Task: estimate the HSE06 result for a (010) slab of monoclinic Na<sub>2</sub>CrF<sub>4</sub> (sodium chromium fluoride) [#14] (thickness t = 9.4 Å).
Answer: largest single-site spin moment (m<sub>max</sub>) 3.302 μ_B

Q: What does PBEsol give for Se<sub>Te</sub> (next to 3 Hg and 1 Zn) in orthorhombic HgZnTe<sub>2</sub> (mercury zinc telluride) [#31] (1 of 16 replaced)?
A: The substitutional energy is -0.22 eV.

Task: estimate the r2SCAN result for tetragonal Sr<sub>4</sub>InAu<sub>3</sub>N<sub>4</sub> (strontium indium gold nitride) [#107].
Answer: V/N 19.2 Å³/atom

Q: What does PBEsol give for rhombohedral FrK<sub>2</sub>Au<sub>3</sub>Bi<sub>2</sub> intermetallic [#166]?
A: The harmonic average of the effective mass of holes over crystal directions is 0.267 m0, the VRH shear modulus G is 10.79 GPa, the modulus of elasticity (Hill average) is 27.57 GPa, the second-order elastic constant C<sub>11</sub> is 31.84 GPa, the second-order elastic constant C<sub>12</sub> is 14.26 GPa and the second-order elastic constant C<sub>13</sub> is 14.96 GPa.

Task: estimate the r2SCAN result for a (110) slab of tetragonal Ti<sub>2</sub>WAl intermetallic [#123] (thickness t = 9.1 Å).
Answer: DOS within ~0.2 eV of E<sub>F</sub> 0.919 states/eV per atom

Task: estimate the r2SCAN result for a (110) slab of tetragonal Fe<sub>5</sub>Sb<sub>4</sub> (iron antimonide) [#87] (thickness t = 13.1 Å).
Answer: magnetic moment 1.31 Bohr magnetons per atom

Q: What does LDA give for Sb<sub>Si</sub> in trigonal LaGa<sub>2</sub>Si<sub>2</sub> (lanthanum gallium silicide) [#164] (1 of 18 replaced) (remark: doubtful: it includes the strain energy of another functional's geometry)?
A: The substitutional energy is -0.11 eV.

Task: estimate the SevenNet-0 (machine-learned potential) result for the (100) surface of LaMn2GeSi [I4mm] (8.0 Å film).
Answer: E<sub>surf</sub> 1.29 J m-2

Q: What does PET-MAD-S 1.6 (machine-learned potential) give for hexagonal Zr<sub>4</sub>AlC<sub>2</sub>Sb [#187]?
A: The V/N is 17.6 Å³/atom.

Q: What does r2SCAN+D3(BJ) give for ZrTi3Se8 [R-3m]?
A: The ΔE<sub>f</sub> is -1.34 eV atom⁻¹.

Q: What does PET-OMAD-S (machine-learned potential) give for orthorhombic Ga<sub>3</sub>Al<sub>2</sub>As<sub>2</sub>P<sub>3</sub> [#22]?
A: The V/N is 21.2 Å³/atom.

Q: What does PBEsol give for Ag<sub>Pd</sub> in tetragonal YPdAl<sub>5</sub> intermetallic [#123] (1 of 4 replaced)?
A: The DOS within ~0.4 eV of E<sub>F</sub> is 0.329 states/eV per atom.

Task: estimate the HSE06 result for CdSnPAs [I212121].
Answer: harmonic average of the effective mass of holes over crystal directions 0.121 m0

Task: estimate the PBEsol result for a (11-20)-oriented film of LaAuAs (lanthanum gold arsenide) (slab thickness of about 9 Å, indexed in the ordered cell, Au atoms nearest the surface replaced with Cu).
Answer: average distance from each atom to its closest neighbor 2.624 Å, height difference Δz between the highest and lowest atoms 6.493 Å and distance from a substituted site to the nearest host atom in the film 2.338 Å

Q: What does MS1 give for a (110) slab of tetragonal Ti<sub>3</sub>Rh<sub>2</sub>Pd intermetallic [#123] (thickness t = 8.2 Å) (remark: doubtful: it includes the strain energy of another functional's geometry)?
A: The E<sub>surf</sub> is 1.96 J m-2.

Task: estimate the r2SCAN+D3(BJ)-ATM result for Ti2VSe6 [C2/m].
Answer: V/N 22.1 Å³/atom

Q: What does r2SCAN-L give for neutral S<sub>C</sub> (next to 6 Zr) in trigonal HfZrCS [#164] (32-site supercell, all Δμ = 0 relative to the elemental phases) (remark: doubtful: it includes the strain energy of another functional's geometry)?
A: The E<sub>f</sub> is 0.45 eV.

Q: What does PBEsol give for monoclinic Cd<sub>4</sub>S<sub>3</sub>Te (010) [#8] (thickness t = 8.5 Å)?
A: The EA is 4.13 eV.

Task: estimate the PBEsol result for a (100) slab of orthorhombic V<sub>3</sub>W<sub>2</sub>Mo<sub>3</sub> intermetallic [#71] (thickness t = 7.7 Å).
Answer: E<sub>surf</sub> 3.65 J m-2

Q: What does PBEsol give for As<sub>Ge</sub> (site 1 of 2) in trigonal Si<sub>3</sub>CGe<sub>2</sub> [#156] (1 of 8 replaced)?
A: The substitutional energy is -0.10 eV.

Task: estimate the PBEsol result for Cr substituting for W in TiWCo3Al3 [P-4m2] (1 in 4).
Answer: substitutional energy -0.04 eV

Q: What does LDA give for tetragonal TiWCr<sub>2</sub>N<sub>2</sub> (titanium tungsten chromium nitride) [#99] (remark: doubtful: it includes the strain energy of another functional's geometry)?
A: The ΔE<sub>f</sub> is -0.93 eV atom⁻¹.

Q: What does PBEsol give for neutral Si<sub>Mg</sub> (site 2 of 2) in tetragonal Mg<sub>2</sub>YSi<sub>2</sub> (magnesium yttrium silicide) [#123] (30-site supercell, all Δμ = 0 relative to the elemental phases)?
A: The E<sub>f</sub> is 0.87 eV.

Task: estimate the r2SCAN result for a (10-10) slab of hexagonal Mg<sub>3</sub>PtGa<sub>3</sub>Ge<sub>2</sub> (magnesium platinum gallium germanide) [#189] (thickness t = 17.5 Å).
Answer: DOS within ~0.2 eV of E<sub>F</sub> 0.235 states/eV per atom

Q: What does SG4 give for neutral O<sub>i</sub> in tetragonal MnGaSi (manganese gallium silicide) [#139] (30-site supercell)?
A: The DOS within ~0.4 eV of E<sub>F</sub> is 0.594 states/eV per atom.

Q: What does r2SCAN give for cubic YbB<sub>6</sub> (ytterbium boride) [#221]?
A: The V/N is 9.9 Å³/atom.

Task: estimate the PBEsol result for the (001) surface of Ta2W3Si10 [C2/m] (10.2 Å film).
Answer: DOS within ~0.2 eV of E<sub>F</sub> 0.409 states/eV per atom

Q: What does SOGGA give for Ge substituting for Si (site 2 of 3) in Y2Ir3AuSi4 [C222] (1 in 12) (remark: doubtful: it includes the strain energy of another functional's geometry)?
A: The substitutional energy is 0.74 eV.

Q: What does MACE-MPA-0 (machine-learned potential) give for a (110) slab of monoclinic PtPd<sub>8</sub>As<sub>2</sub> (platinum palladium arsenide) [#12] (thickness t = 7.7 Å)?
A: The E<sub>surf</sub> is 1.23 J m-2.

Q: What does BEEF-vdW give for LaPdRh3Hg [R3m]?
A: The DOS within ~0.4 eV of E<sub>F</sub> is 1.244 states/eV per atom and the mixing energy relative to LaPd<sub>4</sub>Hg and LaRh<sub>4</sub>Hg in the F-43m structure is 30.94 meV/atom.

Q: What does PBEsol give for BaCaPtAl [R3m]?
A: The ΔE<sub>f</sub> is -0.60 eV atom⁻¹.

Task: estimate the PBEsol result for neutral B<sub>i</sub> in trigonal Ba<sub>3</sub>Cu<sub>4</sub>P<sub>4</sub> (barium copper phosphide) [#164] (33-site supercell, all Δμ = 0 relative to the elemental phases).
Answer: E<sub>f</sub> 0.32 eV